| Crystal | Space group | System | Method | Work function [eV] |
|---|---|---|---|---|
| Ru₃NiAl₆ (010) | Amm2 | 4.3 Å thick | r²SCAN | 4.69 |
| Sr₃Zn₂Sn₂ (100) | Immm | 11.4 Å thick | BEEF-vdW | 3.41 |